Simulation summary

Ir(111)-(2×2) with 0.25 ML of O in fcc sites, surface Ir atom (bonded to 9 Ir, and to Cl of the adsorbate; 1.2 Å below the adsorbate-free surface's top heavy atom) beside intact adsorbed AlMeCl2, coverage 0.98 per nm²
functional: PBEsol ΔSCF on r2SCAN+rVV10 geometries
remark: its lab check passed, but had no case like this; at best metastable, as a reacted form is lower
core-level Ir 4f7/2 binding energy (from the Fermi level, calibrated to one measured line): 60.47 eV
core-level Ir 4f7/2 binding-energy shift (relative to the substrate's own line): -0.34 eV